{"compound": "CuZnGe", "space_group": "F-43m", "system": "wavelength: 633, thickness: 10", "method": "PBEsol", "red-green coordinate a* minus yellow-blue coordinate b*": 13}
{"compound": "BaCu2Si2", "space_group": "I4/mmm", "method": "r2SCAN", "red-green coordinate a* minus yellow-blue coordinate b*": 1}
{"compound": "Li7Zn5Ge3", "space_group": "P-43m", "system": "wavelength: 633, thickness: 10", "method": "PBEsol", "red-green coordinate a* minus yellow-blue coordinate b*": 23}
{"compound": "Li15Cu8Sn6", "space_group": "Fm-3m", "method": "r2SCAN", "red-green coordinate a* minus yellow-blue coordinate b*": -18}